Computed values

Within r2SCAN+rVV10, the band of the C-C stretch of CH2 bonded to two C (mixed with the skeletal bend at CH2 bonded to two C; C-C stretch of CH2 bonded to C and N; one mode per cell) at the reacting site after the step O-H* + SiMe3(NC4H8) → O-SiMe2(NC4H8)* + CH4 on α-cristobalite SiO2(101) with 4.9 single silanols per nm² (1.6 nm² cell) (remark: such values missed their lab check in r2SCAN+rVV10; the product may have lower forms) is found to have a harmonic frequency of 909 cm⁻¹.